When the point defect Nb(Zr) in tetragonal ZrO₂ is calculated with r²SCAN (remark: this charge state isn't settled), the net atomic charge of Nb from Bader analysis, defect charge state -3 is 1.62 e.

When the point defect Nb(Cd) in wurtzite CdSe is calculated with r2SCAN+rVV10, the net atomic charge of Nb from Bader analysis, defect charge state +3 is 1.79 e, the net atomic charge of Nb from Bader analysis, defect charge state +2 is 1.66 e and the net atomic charge of Nb from Bader analysis, defect charge state +1 is 1.47 e.